Simulation summary

cubic YbAl3 (311) [Pm-3m, no. 221], d_slab = 7.6 Å
functional: LDA
density of states within about 0.2 eV of the Fermi level: 0.461 states/eV per atom